orthorhombic K2SiO3 in Cmcm by HSE → theoretical energy band gap 5.47 eV
trigonal CaMg4CdN4 in P-3m1 by HSE → theoretical energy band gap 2.29 eV
tetragonal Ca2Y2S5 in P4/m by HSE → theoretical energy band gap 2.08 eV
CaSn(BO3)2 in R-3c by DD-r2SCANH with spin-orbit coupling → theoretical energy band gap 7.74 eV
monoclinic BiBO3 in P2_1 by HSE → theoretical energy band gap 4.00 eV
cubic ordered K0.5Na0.5F in Fd-3m by GGA-PBEsol → theoretical energy band gap 6.10 eV
orthorhombic BiMgO2Br in Amm2 by HSE → theoretical energy band gap 3.53 eV
Tl3VO4 in Pmn21 by HSE → theoretical energy band gap 3.21 eV
monoclinic CsBi2F7 in C2/c by HSE → theoretical energy band gap 6.42 eV
rhombohedral Y2Fe15Ga2 in R-3m by r²SCAN → theoretical energy band gap 0.00 eV
orthorhombic KCuTiSe3 in Cmc2_1 by HSE → theoretical energy band gap 1.23 eV
orthorhombic Cs2CuSb in Cmcm, start: r²SCAN by GW (G0W0@r2SCAN) → theoretical energy band gap 2.00 eV